Calculated properties

Al8PAs3Sb4 (space group C2), -0.75% uniaxial strain along [010]; optB88-vdW (remark: doubtful); conduction-band effective mass: 0.34 mₑ
C7H10Se5 (space group P1); HSE06; conduction-band effective mass: 3.61 mₑ
Cu2TiSe2Te (space group Imm2), +1.5% biaxial strain in the (001) plane; SCAN+rVV10; conduction-band effective mass: 1.21 mₑ
H4Hg2N2BrCl (space group Pmm2), +1.2% biaxial strain in the (001) plane; r2SCAN; conduction-band effective mass: 0.50 mₑ